When As on Si's site next to Ge on Si's site in α-quartz SiO2 (P3221) (charge 0, spin 1/2, about C1 symmetry, nucleus: O with 2 Si at 1.60 Å, 4.22 Å from the atom with the most spin) is calculated with r2SCAN on HSE06 geometries (remark: this charge is never the stable one; in a test radical the isotropic part was over 25% off the all-electron value), the isotropic ¹⁷O hyperfine coupling a is -7.67 MHz and the axial ¹⁷O hyperfine coupling b (A∥ = a + 2b) is -2.33 MHz. We ran PBEsol on HSE06 geometries on a defect pair of a nitrogen atom occupying an oxygen lattice site and hydrogen in an interstitial position (N_O–H_i) in m-HfO2 (charge +1, spin 1/2, on the O site with 3 Hf at a mean 2.08 Å, about C1 symmetry, nucleus: O with 3 Hf at 2.05 to 2.16 Å, 2.5 Å from the atom with the most spin) (remark: this charge is never the stable one) and found that its isotropic ¹⁷O hyperfine coupling a is -15.6 MHz, its axial ¹⁷O hyperfine coupling b (A∥ = a + 2b) is -21.3 MHz and its net spin on the atom (in its Voronoi cell) is 0.136 electrons. When N on O's site next to interstitial H in alpha-Al2O3 (R-3c) (charge +1, spin 1/2, about C1 symmetry, nucleus: O with 4 Al at 1.86 to 2.00 Å, 2.68 Å from the atom with the most spin) is calculated with PBEsol on HSE06 geometries, the isotropic ¹⁷O hyperfine coupling a is -2.98 MHz, the axial ¹⁷O hyperfine coupling b (A∥ = a + 2b) is -8.27 MHz, the quadrupole coupling eQVzz/h of ¹⁷O is 1.78 MHz and the net spin on the atom (in its Voronoi cell) is 0.050 electrons. When Hg on Ga's site in InGaZnO4 (P2/m) (Ga and Zn ordered in rows, charge 0, spin 1/2, about Cs symmetry, nucleus: O with 2 Zn at 1.94 Å, 1 Ga at 2.02 Å and 1 Hg at 2.20 Å, 2.72 Å from the atom with the most spin) is calculated with DD-PBE0 on HSE06 geometries, the isotropic ¹⁷O hyperfine coupling a is -19.0 MHz, the axial ¹⁷O hyperfine coupling b (A∥ = a + 2b) is -22.7 MHz, the quadrupole coupling eQVzz/h of ¹⁷O is -2.98 MHz and the net spin on the atom (in its Voronoi cell) is 0.130 electrons.